## MnZrF₈ [#5]
r2SCAN+U results
mean voltage with Li down to 1.5 V: 3.42 V
capacity for Li down to 1.5 V: 360 mAh/g
change of volume with Li down to 1.5 V: 8 %

## MnAlF₇ [#20]
r2SCAN+U results
mean voltage with Li down to 1.5 V: 3.38 V
capacity for Li down to 1.5 V: 499 mAh/g
change of volume with Li down to 1.5 V: 31 %